formula; symmetry; theory; mean E_vac for a set of vacancies [eV]
Mn-Ni compound MnNi; I4_1/amd; r2SCAN; 1.89
strontium magnesium silicide Sr15Mg16Si16; I4mm; r2SCAN; 1.55